Simulation summary

Task: estimate the DFT-LDA result for Hf0.5Zr0.5O2:Gd (Pca2₁, 6.25% cation-site substitution, 1.56% of O sites vacant for charge balance) ((001) film with ε_xx = ε_yy = -3% in the film plane, one Hf15Zr15Gd2O63 SQS supercell, homogeneous reversal via space group Pbcm, O atoms traversing the cation planes) (remark: the same calculation in r2SCAN+rVV10 missed its lab check; real films switch at far lower fields).
Answer: intrinsic E_c from the steepest slope of the path (forward) 19.1 MV/cm and intrinsic E_c from the steepest slope of the path (backward) 20.0 MV/cm

Q: What does DFT-LDA give for polar orthorhombic (Pca21) HfO2 ((101) film, 0% biaxial strain, homogeneous switching via the tetragonal phase) (remark: the same calculation in r2SCAN+rVV10 missed its lab check; real films switch at far lower fields)?
A: The intrinsic E_c from the steepest slope of the path (forward) is 19.9 MV/cm and the intrinsic E_c from the steepest slope of the path (backward) is 19.9 MV/cm.

Q: What does DFT-LDA give for Hf0.5Zr0.5O2:Sc (Pca2₁, 6.25% cation-site substitution, 1.56% of O sites vacant for charge balance) ((111) layer under equibiaxial strain of +1%, one Hf15Zr15Sc2O63 special quasi-random cell, domain-wall-free switching with interchange of spacer and polar sublayers) (remark: the same calculation in r2SCAN+rVV10 missed its lab check; real films switch at far lower fields)?
A: The intrinsic E_c from the steepest slope of the path (forward) is 9.9 MV/cm and the intrinsic E_c from the steepest slope of the path (backward) is 9.7 MV/cm.

Q: What does GGA-PBEsol give for polar orthorhombic (Pca21) ZrO2 with Gd on 6.25% of the cation sites and Nb on 6.25% of the cation sites (unstressed, one Zr28Gd2Nb2O64 SQS, uniform polarization inversion, SA-type oxygen displacement across the cation planes, Pbcm structure on the path) (remark: the same calculation in r2SCAN+rVV10 missed its lab check; real films switch at far lower fields)?
A: The intrinsic E_c from the steepest slope of the path (forward) is 14.2 MV/cm and the intrinsic E_c from the steepest slope of the path (backward) is 14.2 MV/cm.